We ran r2SCAN+rVV10 with HSE06 band edges on Fm-3m NaCl(100) on Pnnm CaCl2(010) and found that its valence band step from CaCl2 to NaCl is -0.342 eV and its conduction band step from CaCl2 to NaCl is -0.702 eV.
When V2C (110) with a TiN (001) overlayer is calculated with r2SCAN+rVV10, the interfacial cleavage energy is 3.28 J/m², the effective work of adhesion min(W_sep, 2γ_metal) is 3.28 J/m², the wetting angle θ is 32.7 ° and the metal–substrate distance is 1.79 Å.
We ran r2SCAN+rVV10 on TiGa3 (101) grown on CuAl2 (101) and found that its work of separation (WoS) is 2.66 J/m², its closest atomic contact across the interface is 2.38 Å and its contact potential difference Φ(TiGa3) − Φ(CuAl2) is -0.232 eV.
When DyH2 (111) grown on Al (111) is calculated with r2SCAN+rVV10, the work of separation (WoS) is 1.54 J/m², the closest atomic contact across the interface is 2.09 Å and the contact potential difference Φ(DyH2) − Φ(Al) is -1.18 eV.
When amorphous AlErO3 on GaN is calculated with dielectric-dependent PBE0 (remark: a learned potential made the glass; 4f levels left out), the calculated insulator band gap is 6.38 eV.
When the HgxMg1−xS (x = 0.125)/GaAs0.1875P0.4375Sb0.375 interface grown on GaAs(110) is calculated with HSE06 + spin-orbit coupling, the valence band step from GaAs0.1875P0.4375Sb0.375 to Hg0.125Mg0.875S is -2.41 eV, the calculated band gap E_g of Hg0.125Mg0.875S is 3.42 eV and the calculated band gap E_g of GaAs0.1875P0.4375Sb0.375 is 1.21 eV.
When Nd (0001) grown on Bi2GeTe4 (0001) is calculated with r2SCAN+rVV10, the closest atomic contact across the interface is 2.95 Å and the dipole potential step across the interface is -1.32 eV.
When NaPd4Cd8 (I4/mmm, #139) is calculated with r2SCAN, the mean atomic volume is 19.7 Å3/atom.
We ran dielectric-dependent PBE0 on the 4H-SiC–a-La0.6Y0.4O1.5 interface (remark: a learned potential made the glass) and found that its calculated insulator band gap is 5.30 eV.
We ran r2SCAN on an Y contact on BeTe (001) and found that its energy per unit interface area is -1.54 J/m².
We ran r2SCAN+rVV10 on Cu (100) grown on InNbO4 (010) and found that its closest atomic contact across the interface is 1.98 Å and its dipole potential step across the interface is 0.101 eV.
We ran r2SCAN+rVV10 on Nd (0001) grown on CaZnF4 (112) and found that its closest atomic contact across the interface is 2.44 Å and its dipole potential step across the interface is 0.277 eV.
We ran r2SCAN+rVV10 on Ca3Ti2O7 (100) grown on Li2Te (111) and found that its work of separation (WoS) is 0.981 J/m², its closest atomic contact across the interface is 1.79 Å and its dipole potential step across the interface is -1.16 eV.
We ran r2SCAN+rVV10 with HSE06 band edges on rhombohedral MoS2 (0001) covered by ScAs (100) (remark: this method failed a lab check: a barrier's change between two metals on one substrate) and found that its Schottky barrier Φ_n is 0.309 eV and its Schottky barrier Φ_p is 1.10 eV.
When a PbSe (100)/LaOF (001) junction is calculated with r2SCAN+rVV10 with HSE06 band edges, the valence band step from LaOF to PbSe is 2.37 eV and the conduction band step from LaOF to PbSe is -3.71 eV.
We ran r2SCAN+rVV10 on RbH (110) grown on rhombohedral Al2O3 (0001) and found that its work of separation (WoS) is 1.53 J/m², its closest atomic contact across the interface is 1.64 Å and its dipole potential step across the interface is -1.64 eV.